Formula & Case & Method & Mean Be–N distance over 3 neighbors of the defect Be with the shorter nearest-N distance [Å] & Average Be–N bond length (4 bonds) for the defect Be atom farther from its nearest N [Å] & Total spin magnetic moment [μ_B] \\
\hline
hexagonal gallium nitride & defect pair of substitutional Be on the Ga site and substitutional Be on the Ga site (Be_{Ga}–Be_{Ga}), defect charge -1, Cs point symmetry & r²SCAN & 1.711 & 1.803 & 1 \\